Calculated properties

## slab model of the orthorhombic Pca21 ZrO2 (001) surface (free-standing, 4 cation layers), polar axis: c, substitution: O → 2 F, substitutions per face per cell: 2, cell area: 27 Å², face labels: by as-cut polarization
PBEsol on r²SCAN+rVV10 geometries results
remark: not checked against measurements; the film left that phase as it relaxed, and what it became depends on the search
area-normalized excess energy ΔE/2A (average of both faces, relative to the crystal and free HF and H2O at 0 K): -1.369 J/m²
E − E_ref (ref.: bulk monoclinic P21/c with isolated HF and H2O at 0 K): -518.0 meV per cation
vacuum level difference between the polar faces (positive minus negative): 0.00 eV

## free-standing (001) slab of tetragonal (P42/nmc) HfO2 with 6 cation layers, indices referred to a 3.6 × 3.6 × 5.2 Å cell, in-plane lattice parameters optimized, as-cut areas used, clean surfaces
HSE06 on r²SCAN+rVV10 geometries results
remark: not checked against measurements; the film left that phase as it relaxed, and what it became depends on the search
slab energy in excess of the bulk crystal divided by the total area of both surfaces: 0.778 J/m²
ΔE vs. bulk monoclinic (P21/c): 360.5 meV per cation
absolute difference in E_vac between the top and bottom surfaces: 0.00 eV

## slab model of the orthorhombic Pca21 Hf0.5Zr0.5O2 (011) surface (free-standing, 8 cation layers), polar axis c, Hf and Zr in alternate planes, at +1.5% biaxial strain, bare, faces named by its polarization as cut
one-shot HSE06 on r²SCAN+rVV10 orbitals and geometries results
remark: not checked against measurements; the film left that phase as it relaxed, and what it became depends on the search
slab excess energy over the equally strained bulk, divided by the combined area of both faces: 1.263 J/m²
energy with respect to strain-free monoclinic bulk (P21/c): 463.3 meV per cation